Calculated properties

Within DFT-LDA, a neutral vacancy on the Sc sublattice (VSc) in intermetallic Sc2HfPt9 [P4/mmm] (supercell size: 24 atoms, reference: pure elements) (remark: doubtful: it includes the strain energy of another functional's geometry) is found to have a defect formation energy of 6.5 eV.